DFT results

Within optB88-vdW, the (110) surface of NbRh in P4/mmm (6.0 Å film) is found to have a workfunction of 4.64 eV. Mo_Ti (q = 0) in TiMoS2Se2 in P3m1 (supercell size: 24 atoms, reference: pure elements) was studied in LDA (remark: doubtful: it includes the strain energy of another functional's geometry), where its formation energy E_f equals 1.65 eV. SnMoSeS3 in Pm was studied in r2SCAN+rVV10 (remark: doubtful: it includes the strain energy of another functional's geometry), where its E_form equals -0.58 eV per atom. Cs2PbGeIBr5 in I4mm was studied in PBEsol, where its D_calc equals 4.724 g cm⁻³, its mean NN distance equals 3.015 Å, its unit cell dimension a equals 8.018 Å, its lattice parameter c equals 11.72 Å, its mean bond length at the I site for 2-fold coordination equals 3.019 Å and its mean bond length at the Br site for 2-fold coordination equals 2.838 Å. Within PBEsol, the (11-20) CoCu2 surface in P-3m1 (thickness t = 6.2 Å) is found to have a mean NN distance of 2.398 Å, a film thickness (nucleus to nucleus) of 4.950 Å and a minimum distance between any two atoms of 2.273 Å. Within LDA, the (100) surface of BAl2As2Sb in Imm2 (7.8 Å film) (remark: doubtful: it includes the strain energy of another functional's geometry) is found to have a surface energy γ of 0.93 J/m2. Within r2SCANh, a neutral P vacancy (next to 3 Al and 1 In) in InAl2P2As in P3m1 (24-atom cell) (remark: doubtful) is found to have a total spin magnetic moment of the cell of 0.500 μ_B and a maximum spin magnetic moment on a single atom of 0.037 μ_B. the (100) γ-TaNO surface (thickness t = 12.4 Å) was studied in PBEsol, where its mean NN distance equals 1.928 Å, its film thickness (nucleus to nucleus) equals 10.89 Å and its minimum distance between any two atoms equals 1.884 Å. Measurements on TiO2 (P42/mnm) find a formation enthalpy of -945 kJ/mol (rutile, 298.15 K). Within SevenNet-0+D3(BJ) (machine-learned potential), rutile titanium(IV) oxide is found to have an E_form of -3.09 eV per atom. N_O (next to 3 In and 1 Zn) in CdZnIn4O8 in I-4m2 (1 of 16 replaced) was studied in PBEsol, where its total spin magnetic moment of the cell equals 1 μ_B and its maximum spin magnetic moment on a single atom equals 0.462 μ_B. Cd5S4Se in Imm2 was studied in Stillinger-Weber (force field), where its volume per atom equals 25.4 A^3/atom. Hf2ZrTiCu4Si8 in I4mm was studied in PBEsol (remark: doubtful: it includes the strain energy of another functional's geometry), where its excess enthalpy over a mechanical mixture of P4mm HfZrCu2Si4 and P4mm HfTiCu2Si4 equals 10.38 meV/atom. the (11-20) NiPt surface in R-3m (thickness t = 6.7 Å) was studied in PBEsol, where its DOS near EF (about ±0.2 eV) equals 1.604 states/eV per atom, its DOS spin polarization near EF equals -54.52 % and its maximum spin magnetic moment on a single atom equals 0.848 μ_B. Within PBE+D3, the (11-20) rhombohedral lanthanum aluminium oxide surface (thickness t = 8.0 Å) is found to have a valence band maximum below the vacuum level of 6.13 eV. A neutral Te vacancy (site 3 of 4) in Cd3Zn3Se2Te4 in P3m1 (36-atom cell) was studied in PBEsol, where its mean radial shift ⟨Δr⟩ of the defect's first neighbours (negative if inward) equals -0.101 Å and its largest displacement magnitude among host-lattice atoms equals 0.959 Å. GeSiCSn in Cm was studied in PBEsol, where its DOS near EF (about ±0.4 eV) equals 0.135 states/eV per atom.